Q: What does HSE06 give for B3 MgTe (-4.5% uniaxial strain along [111], other dimensions held)?
A: The calculated band-gap energy is 3.24 eV.
Measurements on unstrained MgTe (zincblende, F-43m) find a band gap of 3.4 eV (direct, low temperature).

Q: What does HSE06+D3(BJ) give for C₈H₇NO₂ (space group P2₁, #4)?
A: The electron effective mass m* is 3.74 m0.

Q: What does HSE06 give for ZrTiGe₂O₈ (space group I-4, #82) (-1.2% biaxial strain in the (001) plane)?
A: The perpendicular strain ε_⊥ along the (001) normal is 1.246 %.

Q: What does PBEsol give for 8H-SiC (+3.6% shear strain between [11-20] and [1-100])?
A: The median of the energy distribution of optical transitions is 7.163 eV, the energy relative to the unstrained structure is 7.878 meV atom⁻¹ and the shearing stress is 6.732 GPa.